Simulation summary

hexagonal Ru (P63/mmc), interstitial carbon paired with off-centre substitutional fluorine on the ruthenium site, 96 atoms in the defect-free supercell by PBEsol on rescaled r²SCAN geometries (remark: not checked against measurements; may include binding to the vacancy beside F; the interaction reaches far, so further shells and periodic images may matter) => maximum binding energy among the configurations examined (attraction positive) 0.859 eV